DFT results

crystal, space group, case, functional, ionization energy [eV]
GaCrO3, "C2/c, monoclinic", (100)-oriented surface, r2SCAN+U, 6.27
AgHgI2, "P-1, triclinic", (010)-oriented surface, r2SCAN+rVV10, 6.06
LiSc6RuI12, "R-3, rhombohedral", (11-20)-oriented surface, r2SCAN+rVV10, 4.88
ZrAs2O7, "P-1, triclinic", (010)-oriented surface, DFT-r2SCAN, 8.42